DFT results

| formula | space group | theory | refractive index for 589 nm light polarised normal to the c axis | index of refraction along c at a wavelength of 589 nm |
|---|---|---|---|---|
| tetragonal CdRb2SiTe4 | I-42m | r2SCAN+rVV10 shifted to the HSE06 gap | 2.61 | 2.92 |